First-principles data

W2MoSe3STe2 in P1, P1 order with 38% unlike pairs | M06-SX (remark: doubtful: it includes the strain energy of another functional's geometry) | energy relative to the Cm order with 42% unlike pairs: -4.993 meV/atom
Pt2Pd3Si4 in P3m1 | r2SCAN+rVV10 | density of states within about 0.2 eV of the Fermi level: 0.376 states/eV per atom